Computed values

When the reaction [C4H9S]* + HfCp2Cl2 → Cl* + [C4H9S]Hf(C5H5)2Cl (HfCp2Cl2 = dichlorobis(cyclopentadienyl)hafnium) at a full inhibitor layer of butanethiol (bound by BuSH → C4H9S* + ½ H2; 6.1 per nm²) on clean Cu(111) (1.48 nm² slab cell, gas phase at 10 Pa) is calculated with transition-state theory on r2SCAN+rVV10 (remark: not checked against measurements; a structure isn't fully relaxed; an inhibitor lifts off the surface, over an unknown barrier; from a constrained structure, not a true saddle; its electronic state is in doubt; with estimated vibrations), the Arrhenius activation energy of the reaction from the adsorbed state at 250 °C is 3.13 eV, the base-10 logarithm of the Arrhenius A factor for reaction from the adsorbed precursor state in s⁻¹ at 250 °C is 12.6, the log10(k/s⁻¹) from the adsorbed state at 250 °C is -17.5 and the log10 γ (γ = reaction probability per collision) at 250 °C is -31.9.
We ran HSE06 on r2SCAN geometries on an In atom (bonded to 5 O; 3.14 Å from the defect) at an O vacancy holding one H (charge -1; as H on metal; the missing O was bonded to 1 In, 1 Ga and 1 Zn; nearest metals In at 1.7 Å, Zn at 1.8 Å, Ga at 2.3 Å, In at 3.7 Å and In at 4.2 Å) in amorphous InGaZnO4 of low density (4.75 g/cm³) (remark: such values missed their lab check, which had only other elements; a learned potential made the glass; metals trap two of the electrons, and in HSE06 such forms are almost never as stable as charge +1) and found that its ¹¹⁵In nuclear quadrupole coupling constant (C_Q) is 149 MHz.
We ran ωB97M-V//ωB97X-D3(BJ) on the gas-phase dissociative ionization e⁻ + CH2(SiH3)2 → CH2SiH3 + SiH3⁺ + 2 e⁻ (parent molecule: 1,3-disilapropane) (remark: not checked against measurements) and found that its minimum energy thermochemically required for the reaction at 0 K is 11.75 eV.
We ran r2SCAN+rVV10 on (Mg, Ti) co-doped layered hexagonal GaN with 12.5% Mg and 12.5% Ti on the cation sites, layers held flat (stress-free, Ga36Mg6Ti6N48 SQS supercell, one configuration) (remark: not checked against measurements) and found that its relative energy (wurtzite phase = 0) is 292.0 meV per formula unit.
When the gas-phase DEA channel GaF(OH)2 + e⁻ → GaF(OH) + OH⁻ is calculated with CCSD(T)//ωB97X-D3(BJ) (remark: not checked against measurements), the minimum energy thermochemically required for the reaction at 0 K is 2.63 eV.
When the gas-phase dissociative electron attachment e⁻ + GeMe3(CF3) → GeMe3⁻ + CF3 is calculated with r2SCAN-D4//ωB97X-D3(BJ) (remark: not checked against measurements), the minimum energy thermochemically required for the reaction at 0 K is 2.16 eV.
When a Ga atom (bonded to 4 O at 1.82 to 1.86 Å) in amorphous multicomponent oxide with In, Ga and Zn cations in a mole ratio of 2:1:1 (pristine, quenched model 1) is calculated with HSE06 on r2SCAN geometries (remark: such values missed their lab check; a learned potential made the glass), the ⁷¹Ga quadrupole coupling constant (C_Q) is -15.6 MHz.
When gaseous TiOCl2⁻ (doublet, anion of: dichlorooxotitanium) is calculated with ωB97X-D3(BJ), the net Hirshfeld charge on the Ti atom is 0.29 e, the net Hirshfeld charge on the O atom is -0.53 e, the Hirshfeld net atomic charge on each chlorine is -0.38 e, the spin population (Hirshfeld) of the titanium atom is 1.00, the spin population (Hirshfeld) of the oxygen atom is -0.03 and the Hirshfeld spin population ρ_spin of each Cl is 0.01.